m-HfO2, Pb on the Hf site (Pb(Hf)), total magnetic moment 1 μB for q = -1 and 0 μB for q = -2; HISS (remark: one charge is never the lowest (negative U); such barriers missed their lab check, and real ones can be far lower); classical capture barrier from the configuration-coordinate curves (electron capture at charge -1): 0.65 eV; Marcus capture barrier (electron capture at charge -1): 0.65 eV
3C-SiC, missing Si atom (V(Si)), spin state with total moment 2 μB for defect charge 0 and 3 μB for defect charge -1, metastable form of the defect at charge 0; HSE06 hybrid DFT (remark: may be a broken-symmetry spin state; such barriers missed their lab check, and real ones can be far lower); classical capture barrier from the configuration-coordinate curves (electron capture at charge 0): 0.50 eV; Marcus capture barrier (electron capture at charge 0): 0.49 eV; classical capture barrier from the configuration-coordinate curves (hole capture at charge -1): 1.39 eV; Marcus capture barrier (hole capture at charge -1): 1.31 eV
beta-Si3N4, missing N atom (V(N)), N site with 3 Si ligands, mean bond length 1.73 Å, net spin moment 0 μB when the charge is +3 and 1 μB when it is +2; r2SCAN meta-GGA (remark: one charge is never the lowest (negative U); the carrier changes its orbital on the way; from an extrapolated curve; such barriers missed their lab check, and real ones can be far lower); classical capture barrier from the configuration-coordinate curves (electron capture at charge +3): 0.98 eV
monoclinic ZrO2 (P21/c, monoclinic), Rh on the Zr site (Rh(Zr)), total magnetic moment 1 μB for q = -2 and 0 μB for q = -3; r2SCAN meta-GGA (remark: one charge is never the lowest (negative U); the host also self-traps holes; from an extrapolated curve; such barriers missed their lab check, and real ones can be far lower); classical capture barrier from the configuration-coordinate curves (hole capture at charge -3): 1.81 eV
β-Ga2O3 (C2/m), Cr on Ga's site, on the Ga site with 4 O neighbours at a mean 1.84 Å, net spin 1 μB at charge +2 and 2 μB at charge +1, in a metastable form at charge +1; HISS (remark: the host also self-traps holes; such barriers missed their lab check, and real ones can be far lower); classical capture barrier from the configuration-coordinate curves (hole capture at charge +1): 0.00 eV; Marcus capture barrier (hole capture at charge +1): 0.00 eV
diamond-cubic Ge (Fd-3m, cubic), Sb-vacancy complex (Sb(Ge)–V(Ge)), total magnetic moment 1 μB for q = -2 and 0 μB for q = -3; HSE06 hybrid DFT (remark: less sure for a partly filled level; depends on the cell's size; from an extrapolated curve; such barriers missed their lab check, and real ones can be far lower); classical capture barrier from the configuration-coordinate curves (hole capture at charge -3): 2.15 eV
zinc-blende InP (F-43m), Fe on In's site, net spin 5 μB at charge 0 and 4 μB at charge -1; r2SCAN meta-GGA (remark: this level is far from its measurements; such barriers missed their lab check, and real ones can be far lower); classical capture barrier from the configuration-coordinate curves (electron capture at charge 0): 0.14 eV; Marcus capture barrier (electron capture at charge 0): 0.15 eV; classical capture barrier from the configuration-coordinate curves (hole capture at charge -1): 1.19 eV; Marcus capture barrier (hole capture at charge -1): 1.06 eV
wurtzite GaN (P63mc), interstitial Ru, net spin 1 μB at charge +1 and 0 μB at charge 0, in a metastable form at charge +1; HSE06 hybrid DFT (remark: one charge is never the lowest (negative U); the spin is unsure; such barriers missed their lab check, and real ones can be far lower); classical capture barrier from the configuration-coordinate curves (electron capture at charge +1): 0.06 eV; Marcus capture barrier (electron capture at charge +1): 0.06 eV; classical capture barrier from the configuration-coordinate curves (hole capture at charge 0): 2.01 eV; Marcus capture barrier (hole capture at charge 0): 1.62 eV
diamond cubic Si, vacancy-O pair (V(Si)–O(i)), total magnetic moment 0 μB for q = 0 and 1 μB for q = -1; HISS (remark: a lower electronic state was found; such barriers missed their lab check, and real ones can be far lower); classical capture barrier from the configuration-coordinate curves (electron capture at charge 0): 0.04 eV; Marcus capture barrier (electron capture at charge 0): 0.07 eV; Marcus capture barrier (hole capture at charge -1): 1.00 eV
ZnGaInO4 (P2/m, monoclinic), oxygen–zinc divacancy (V(O)–V(Zn)), cations ordered, O site, first shell of 2 Ga + 2 Zn with mean distance 1.99 Å, m_tot = 0 μB at q = +2 and 1 μB at q = +1, metastable (not lowest-energy) state at q = +1; HSE06 hybrid DFT (remark: one charge is never the lowest (negative U); from an extrapolated curve; such barriers missed their lab check, and real ones can be far lower); classical capture barrier from the configuration-coordinate curves (electron capture at charge +2): 0.26 eV; Marcus capture barrier (electron capture at charge +2): 0.28 eV; Marcus capture barrier (hole capture at charge +1): 0.53 eV
α-quartz SiO2, P-vacancy pair (P(Si)–V(O)), spin state with total moment 0 μB for defect charge +3 and 1 μB for defect charge +2, metastable form of the defect at charge +3; HSE06 hybrid DFT (remark: the pair isn't bound at some charges; an unsure charge correction; the carrier changes its orbital on the way; from an extrapolated curve; such barriers missed their lab check, and real ones can be far lower); classical capture barrier from the configuration-coordinate curves (electron capture at charge +3): 0.95 eV; Marcus capture barrier (electron capture at charge +3): 1.86 eV; Marcus capture barrier (hole capture at charge +2): 0.54 eV
zinc-blende SiGe (F-43m, cubic), missing Si atom (V(Si)), alloy with ordered site occupancy, spin-only moment 3 μ_B at charge state -1, 2 μ_B at charge state -2; HSE06 hybrid DFT (remark: the spin is unsure; from an extrapolated curve; such barriers missed their lab check, and real ones can be far lower); classical capture barrier from the configuration-coordinate curves (hole capture at charge -2): 0.68 eV
α-Al2O3 (R-3c, rhombohedral), O self-interstitial (O(i)), total magnetic moment 2 μB for q = +2 and 1 μB for q = +1; DD-r2SCAN (remark: the same atoms are lower as another defect; the spin is unsure; the carrier changes its orbital on the way; from an extrapolated curve; such barriers missed their lab check, and real ones can be far lower); classical capture barrier from the configuration-coordinate curves (hole capture at charge +1): 0.06 eV
periclase (MgO), P on the O site (P(O)), total magnetic moment 1 μB for q = 0 and 0 μB for q = -1; HISS (remark: the carrier changes its orbital on the way; from an extrapolated curve; such barriers missed their lab check, and real ones can be far lower); classical capture barrier from the configuration-coordinate curves (hole capture at charge -1): 1.56 eV
wurtzite AlN (P63mc), interstitial H, net spin 0 μB at charge +1 and 1 μB at charge 0, in a metastable form at charge +1; HSE06 hybrid DFT (remark: one charge is never the lowest (negative U); the carrier changes its orbital on the way; one vibration describes it poorly; from an extrapolated curve; such barriers missed their lab check, and real ones can be far lower); classical capture barrier from the configuration-coordinate curves (electron capture at charge +1): 0.20 eV; Marcus capture barrier (electron capture at charge +1): 0.16 eV; Marcus capture barrier (hole capture at charge 0): 0.06 eV
ZrHfO4 (Pc, monoclinic), Cu on the Hf site (Cu(Hf)), total magnetic moment 2 μB for q = -1 and 1 μB for q = -2; HISS (remark: the host also self-traps holes; such barriers missed their lab check, and real ones can be far lower); classical capture barrier from the configuration-coordinate curves (hole capture at charge -2): 0.11 eV; Marcus capture barrier (hole capture at charge -2): 0.07 eV